Calculated properties

* Ga on Hf's site near the interface of amorphous HfO2 on amorphous InGa3Zn2O8, 1.5 Å into the amorphous HfO2 from interface 2, at a site bonded to 6 O: TASK (remark: one site in one model; a metastable level in HSE06; includes a wider rearrangement of the stack; involves a charge at which the stack's own anions bond to each other; the same calculation in HSE06 missed its lab check) (+1/0) charge transition level above the VBM of amorphous InGa3Zn2O8 0.07 eV
* O interstitial near the amorphous Al2O3/amorphous InGa3Zn2O8 interface, 0.2 Å from interface 1 in a-InGa3Zn2O8, bonded to 1 O for q = +2 and to 2 Ga + 2 Zn for q = -2: DFT-r2SCAN (remark: one site in one model; the glass itself may hold the carrier; the defect moves or rebonds away from this site; its depth differs with its charge; the same calculation in HSE06 missed its lab check) (0/-2) charge transition level above the VBM of amorphous InGa3Zn2O8 0.81 eV